- wurtzite AlN [P63mc], W on Al's site, charge +2, spin 1/2, about Cs symmetry, nucleus: Al with 4 N at 1.85 to 1.94 Å, 3.21 Å from the atom with the most spin, mean of 2 alike: r2SCAN on HSE06 geometries ²⁷Al nuclear quadrupole coupling constant (NQCC) 7.25 MHz, net spin within the atom's Voronoi cell 0.010 electrons
- alpha-alumina, Ca–N defect pair (Ca_Al–N_O), charge +1, spin 1/2, about C1 symmetry, nucleus: Al with 6 O at 1.83 to 2.01 Å, 2.63 Å from the atom with the most spin: PBEsol on HSE06 geometries (remark: this charge is never the stable one) ²⁷Al nuclear quadrupole coupling constant (NQCC) 1.64 MHz, net spin within the atom's Voronoi cell 0.006 electrons